Q: What does DFT-r2SCAN give for sodium chloride (NaCl) (space group #225) (shear plane (111), shear direction [112̄], remaining stresses zero)?
A: The separation of the sodium–chlorine neighbours most extended by the load when sheared to 0% strain is 2.799 Å, the separation of the sodium–chlorine neighbours most extended by the load when sheared to 1.4% strain is 2.807 Å, the separation of the sodium–chlorine neighbours most extended by the load when sheared to 3.5% strain is 2.820 Å, the separation of the sodium–chlorine neighbours most extended by the load when sheared to 7% strain is 2.843 Å, the separation of the sodium–chlorine neighbours most extended by the load when sheared to 10.5% strain is 2.869 Å and the separation of the sodium–chlorine neighbours most extended by the load when sheared to 14% strain is 2.898 Å.